Calculated properties

## Au2BaO4 (I41/a, #88), +2.4% uniaxial strain along [001]
PBEsol results
static k value: 11

## Mo2SSe7V2 (P3m1, #156)
rVV10 results
remark: without LO-TO splitting
highest phonon wavenumber at q = 0 (without LO–TO splitting): 399 1/cm